{"formula": "CuAl2Se4", "sg": "I-42m", "xc": "LDA", "electronic DOS in a window of about ±0.2 eV centered on the Fermi energy [states/eV per atom]": 0.568}
{"formula": "GeIrTa", "sg": "P6̄m2, No. 187", "xc": "optB88-vdW", "remark": "doubtful", "avg. Fermi velocity vF [10⁵ m/s]": 4.561}